Crystal & Case & Method & Remark & Binding energy (positive if bound) relative to 2 separate atoms of interstitial F 8.7 Å into the Si (Fermi level at the VBM of Si) [eV] & Binding energy (positive if bound) relative to 2 separate atoms of interstitial F 8.7 Å into the Si (Fermi level at mid-gap of Si) [eV] & Binding energy (positive if bound) relative to 2 separate atoms of interstitial F 8.7 Å into the Si (Fermi level at the CBM of Si) [eV] \\
\hline
regular Si-Si bond with added 2 F near the interface of nitrided SiO2 on Si(001) & Si side of interface 1, d = 1.2 Å & HSE06 & one site in one model; not checked against measurements & 2.92 & 4.05 & 3.98 \\